Calculated properties

RbClF in I4/mmm was studied in PBEsol+D3, where its cell volume per atom equals 23.8 Å³/atom.